Simulation summary

formula, case, theory, remark, leaving-group distance d(B–N_lg) at the attacked B [Å], distance of the molecule's nitrogen atom from the attacked boron atom [Å], distance between the N of the molecule and the transferred H [Å], N(leaving)–H(transferred) distance [Å]
sp²-bonded amorphous BN, "reaction B-N + NH3 → B-NH2 + H-N of one molecule with one B-N bond, at one 1.51 Å bond picked for a low transition state and for a low product, with the attacked B bonded to 3 N, and the leaving N to 3 B at angles of 105° and 135° to the bond, with the molecule beside it, before it reacts", r2SCAN+rVV10, the glass is a bond-switching model; the molecule is no longer intact at the start, 3.06, 1.52, 1.03, 3.70